DFT results

KSrRhH6 (#216), +1% biaxial strain in the (110) plane by PET-OMAD-S (machine-learned potential) → cell volume per atom 12.7 Å3/atom
Ba2InGaO5 (#46) by r2SCAN meta-GGA (remark: doubtful) → formation energy per atom -2.47 eV/atom
TaNiGa (#187) by WC → electronic DOS in a window of about ±0.2 eV centered on the Fermi energy 0.763 states/eV per atom, ⟨vF⟩ 2.851 10⁵ m/s
MoAgGa2 (P4/mmm) by GGA-PBEsol (remark: doubtful) → ⟨vF⟩ 4.273 10⁵ m/s
ScCa2BiO6 (#146) by GGA-PBEsol → formation energy per atom -2.52 eV/atom
ZrScRh10 (#12), -0.75% uniaxial strain along [100] by HISS → calculated band-gap energy 0.00 eV
Sb3O4I (#123) by MACE-MPA-0 (machine-learned potential) (remark: without LO-TO splitting) → ω_max(Γ) 461 1/cm
SrPd2In5 (#71) by r2SCAN meta-GGA → bulk modulus 66 GPa
ScZnCoGa (#216) by vdW-DF3-opt1 → cell volume per atom 14.1 Å3/atom
CdAl2SnO6 (#164) by HSEsol → calculated band-gap energy 0.44 eV
AlInS2Se (#9) by GGA-PBEsol → εs 8.4
Sr2AuSb (#225) by TPSS → cell volume per atom 30.7 Å3/atom